Simulation summary

Within one-shot HSE06 on r2SCAN+rVV10 orbitals and geometries, a free-standing (001) film of 6 cation layers cut from monoclinic (P21/c) ZrO2 (2×1 cell, bare, doped with 2 Sm for Zr and 1 O vacancy per 54 Å² cell, dopants in the outermost cation layer) (remark: the same calculation in r2SCAN+rVV10 missed its lab check; the doped film is only metastable with the dopants in the middle; includes a rearrangement of a face with the dopants in the middle) is found to have a ΔE_seg from the slab center, negative if favorable of -0.545 eV per Sm.

an m-Hf0.5Zr0.5O2 (001) slab in vacuum (P21/c, 6 cation layers) (alternate Hf and Zr planes, 2×1 cell, no passivation, 2 Sm for Hf and 1 V_O per 53 Å² of cell area, dopants just beneath the outermost cation layer of the face with the lower vacuum level before doping) was studied in PBEsol on r2SCAN+rVV10 geometries (remark: the same calculation in r2SCAN+rVV10 missed its lab check; includes a rearrangement of a face with the dopants in the middle), where its ΔE_seg from the slab center, negative if favorable equals 0.048 eV per Sm.

Within one-shot HSE06 on r2SCAN+rVV10 orbitals and geometries, a free-standing (110) film of 6 cation layers cut from rutile (P42/mnm) TiO2 (2×1 cell, bare, doped with 2 Sm for Ti and 1 O vacancy per 38 Å² cell, dopants in the outermost cation layer) (remark: the same calculation in r2SCAN+rVV10 missed its lab check; includes a lasting rearrangement of the host) is found to have a ΔE_seg from the slab center, negative if favorable of -0.320 eV per Sm.